Calculated properties

Formula; Symmetry; Theory; Result
NbTiVSi6; Fmm2, No. 42; PET-OMAD-S (machine-learned potential); "isotropic shear modulus μ (Hill approximation) 72.68 GPa; isotropic Young's modulus in the Voigt–Reuss–Hill (VRH) scheme 188.3 GPa; ν (Hill average) 0.295; longitudinal wave speed c_L in a polycrystal 7.172 km s⁻¹; shear sound speed (polycrystalline) 3.865 km s⁻¹; Debye temperature Θ_D from the average sound velocity 537.3 K"
Hg3ZnSeTe3; R3m, No. 160; DFT (PBEsol); "isotropic shear modulus μ (Hill approximation) 15.60 GPa; isotropic Young's modulus in the Voigt–Reuss–Hill (VRH) scheme 41.99 GPa; single-crystal elastic constant C11 69.50 GPa; single-crystal elastic constant C12 34.22 GPa; single-crystal elastic constant C13 31.05 GPa; single-crystal elastic constant C33 77.78 GPa"